First-principles data

With PET-OMat-S (machine-learned potential), we obtain for RhIn₃ [P4₂/mnm, #136] ((110)-plane biaxial strain: +1.5%) an atomic volume of 23.4 Å3/atom. Calculations on HfTi2Cu [P4/mmm] with PET-OMat-S (machine-learned potential) yield an atomic volume of 17.1 Å3/atom. With DFT-PBEsol, we obtain for calcite-type InBO3 [R-3c] (+1% uniaxial strain along [1-100]) (remark: doubtful) a mh* (harmonic average over directions) of 1.488 m_0. With SCAN, we obtain for Zr₂BiN [P6₃/mmc, #194] (remark: doubtful: it includes the strain energy of another functional's geometry) an E_form of -1.13 eV atom⁻¹. Calculations on PbSiC₂ [Pmm2, #25] (P = 1.5 GPa) with r2SCAN+rVV10 (remark: doubtful) yield a mean Fermi velocity ⟨vF⟩ of 7.359 10⁵ m/s. Calculations on CdHg₃MgSe₅ [Imm2, #44] (P = 3 GPa) with DFT-r2SCAN yield a longest Cd–X distance (X = first-shell neighbor) of 2.613 Å and a ΔV/V0 of -5.141 %. With DFT-PBEsol, we obtain for YAu₄Li₂ [I4/mmm, #139] an atomic volume of 17.9 Å3/atom. Calculations on Ni12AlSi3 [P4/mmm] (+4.5% uniaxial strain along [001]) with DFT-r2SCAN yield an atomic volume of 10.7 Å3/atom. Calculations on NaAg₃C₄N₄S₄ [P1, #1] with DFT-HSE06 (remark: doubtful: it includes the strain energy of another functional's geometry) yield an E_form of 0.08 eV atom⁻¹. With DFT-r2SCAN, we obtain for ordered In₀.₅Al₀.₅Te [Cm, #8] (ε_[100] = +1.5%, uniaxial) an atomic volume of 33.0 Å3/atom. With MACE-MPA-0 (machine-learned potential), we obtain for CdZn₅SSe₅ [P3m1, #156] (ε_[112̄0] = -1.6%, uniaxial) a strain-induced change in total energy of 1.303 meV per atom and a uniaxial stress (tension positive) of -1.086 GPa. With PET-OMAD-S (machine-learned potential), we obtain for YSc2Ga2N5 [R3m] a frequency of the lowest Γ-point optical mode (negative values denote imaginary frequencies) of 73.41 cm⁻¹.